Simulation summary

Task: estimate the PBEsol result for hexagonal Sc5Ge3 (space group No. 193).
Answer: line resistivity at 8 nm linewidth and 300 K (square cross-section) 112.7 μΩ·cm

Q: What does HSE06 give for trigonal CsP3O8 (space group No. 147)?
A: The theoretical energy gap is 7.3 eV.

Task: estimate the r2SCAN result for orthorhombic YAu (space group No. 63).
Answer: bulk elastic modulus 90 GPa

Task: estimate the r2SCAN result for Ga2AlAsSe3 (space group Cm).
Answer: shear modulus G 28 GPa and E-modulus 69 GPa